Computed values

r2SCAN gives Sr2Ti2O5 [P4/mmm] (remark: the magnetic order is undecided) a net magnetic moment μ of 0.04 Bohr magnetons per atom. r2SCAN gives BeZr6Cl12 [P-1] a net magnetic moment μ of 0.00 Bohr magnetons per atom. r2SCAN predicts that GaHfNbO6 [I-4] has a net magnetic moment μ of 0.00 Bohr magnetons per atom. r2SCAN gives ZnAlF5 [C2/c] a net magnetic moment μ of 0.00 Bohr magnetons per atom. r²SCAN+rVV10 gives KAlTaN3 [Cc] a net magnetic moment μ of 0.00 Bohr magnetons per atom. r2SCAN gives rutile-type TaO2 a net magnetic moment μ of 0.00 Bohr magnetons per atom. r2SCAN predicts that Zn8Zr7TiN16 [Pm] has a net magnetic moment μ of 0.00 Bohr magnetons per atom. r²SCAN+rVV10 gives CsI2Cl5 [P21] a net magnetic moment μ of 0.00 Bohr magnetons per atom. r2SCAN gives W2IrAl2 [I4/mmm] a net magnetic moment μ of 0.00 Bohr magnetons per atom. r2SCAN gives ZnGa2SnN4 [Pmn21] a net magnetic moment μ of 0.00 Bohr magnetons per atom. r2SCAN predicts that Ti3TaN4 [Pm-3m] has a net magnetic moment μ of 0.00 Bohr magnetons per atom. r2SCAN predicts that In4AsTe3 [Pm-3m] has a net magnetic moment μ of 0.00 Bohr magnetons per atom. r2SCAN predicts that Pt2ZnGa2Ge [Pnma] has a net magnetic moment μ of 0.00 Bohr magnetons per atom. r2SCAN gives IrAlSi6 [R-3] a net magnetic moment μ of 0.00 Bohr magnetons per atom. r2SCAN gives Pt2Cu3 [P63/mmc] a net magnetic moment μ of 0.00 Bohr magnetons per atom. r2SCAN predicts that Mg2SnGeP4 [I-4] has a net magnetic moment μ of 0.00 Bohr magnetons per atom. r2SCAN predicts that BaRe2C2 [I4/mmm] has a net magnetic moment μ of 0.00 Bohr magnetons per atom. r2SCAN gives ZrNb2O [P4/nmm] a net magnetic moment μ of 0.00 Bohr magnetons per atom. HSE06 predicts that Ag2MgGeTe4 [Pc] has a net magnetic moment μ of 0.00 Bohr magnetons per atom. r²SCANh predicts that scheelite-type BaWO4 [I41/a] has a net magnetic moment μ of 0.00 Bohr magnetons per atom. r2SCAN gives MgTi3N4 [R-3m] a net magnetic moment μ of 0.00 Bohr magnetons per atom. r2SCAN predicts that Ca4Al5O10(AsO4) [Cm] has a net magnetic moment μ of 0.00 Bohr magnetons per atom. r²SCAN+rVV10 predicts that Mg2ScAsSe2 [P3m1] has a net magnetic moment μ of 0.00 Bohr magnetons per atom. r2SCAN gives Sr3Fe2Nb4O11 [P4/mmm] (remark: the magnetic order is undecided) a net magnetic moment μ of 0.00 Bohr magnetons per atom. r²SCAN+rVV10 predicts that chalcopyrite ZnGeAs2 has a net magnetic moment μ of 0.00 Bohr magnetons per atom. r2SCAN predicts that Sc8Sb2TeSeI8 [P2/m] has a net magnetic moment μ of 0.00 Bohr magnetons per atom. r2SCAN gives SrNbO3 [I4/mcm] a net magnetic moment μ of 0.00 Bohr magnetons per atom. r2SCAN predicts that LiAlSiS4 [Pc] has a net magnetic moment μ of 0.00 Bohr magnetons per atom. r²SCAN+rVV10 gives HgIn4P4S [R3m] a net magnetic moment μ of 0.00 Bohr magnetons per atom. r2SCAN gives Cs2Cd2Te3 [C2/c] a net magnetic moment μ of 0.00 Bohr magnetons per atom. PBEsol gives Zn2HfSnN4 [Pc] a net magnetic moment μ of 0.00 Bohr magnetons per atom. r²SCAN+U gives high-pressure (VO)2P2O7 a net magnetic moment μ of 0.00 Bohr magnetons per atom.